First-principles data

The (100) face of Ni5ZrB2 [Immm, No. 71] (8.4 Å thick) was studied in HSE06, where its DOS within ~0.2 eV of EF equals 0.274 states/eV per atom. Ta substituting for V in V3Te [Pm-3n] (1 in 24) was studied in r²SCAN, where its a equals 4.902 Å, its average of the 14 shortest interatomic distances from the doping site equals 2.869 Å and its ΔV_atom/V_atom equals 1.187 %. Scandium-site hafnium (Hf(Sc)) in Co3FeSc2 [R-3m, No. 166] (substitution level 1/8) was studied in WC, where its DOS within ~0.4 eV of EF equals 1.038 states/eV per atom, its spin polarisation near the Fermi level equals -35.04 %, its net magnetic moment of the simulation cell (spin only) equals 17.59 Bohr magnetons and its maximum local spin moment equals 2.229 Bohr magnetons. Within r²SCAN+SOC, Si substituting for Ge (next to 1 Ni, 3 Ru and 5 Ti) in Ti2RuNiGe2 [Pmn21] (1 in 8) is found to have a DOS within ~0.4 eV of EF of 0.630 states/eV per atom. Copper-site silicon (Si(Cu)) in infinite-layer CuSrO2 [P4/mmm, No. 123] (substitution level 1/8) was studied in PET-OMAD-S (machine-learned potential), where its substitutional energy equals -4.97 eV. A neutral N interstitial in La5Pb3S [P63/mcm] (36-atom cell, from the pure elements) was studied in PBEsol, where its energy of formation equals -1.11 eV. Within HISS+SOC, the (100) face of RuSeTe [P21/c, No. 14] (12.3 Å thick) is found to have an electron affinity χ of 3.56 eV. Within PBEsol+DMFT, neutral antisite aluminum on the iron sublattice (Al(Fe)) in Al3Fe2 [I4/mmm, No. 139] (25-atom supercell) is found to have a largest persistent d-electron local moment in the paramagnet of 0.275 Bohr magnetons and a max. instantaneous d moment of 1.622 Bohr magnetons. Ni2Ru4Lu3Y3 [I4/mmm, No. 139] was studied in PBEsol, where its DOS within ~0.4 eV of EF equals 0.549 states/eV per atom, its Hill-averaged shear modulus GH equals 53.65 GPa, its Young's modulus E in the Hill approximation equals 140.1 GPa, its ω_max(Γ) of the simulation cell equals 203.2 cm-1, its alloy formation enthalpy from the P4/mmm parent compounds Y3Ru2Ni and Lu3Ru2Ni equals 5.172 meV per atom and its Poisson's ratio from the Hill-averaged bulk and shear moduli equals 0.305. Within PBEsol, the (110) surface of NbNi2Al [P4/mmm] (17.6 Å film) is found to have a DOS within ~0.2 eV of EF of 0.666 states/eV per atom. Within r²SCAN, a (11-20) film of Ca2SF2 (about 10 Å thick (on the ordered crystal's own axes), with Pb for the outermost Ca) is found to have a VBM depth below vacuum of 5.15 eV. Within r²SCANh, gallium-site germanium (Ge(Ga)) in SC16 GaAs (6.25% Ge doping) (remark: doubtful: a hybrid seldom loses a moment, so this one has probably kept a false state from its start) is found to have a net magnetic moment of the simulation cell (spin only) of 0.000 Bohr magnetons and a maximum local spin moment of 0.000 Bohr magnetons.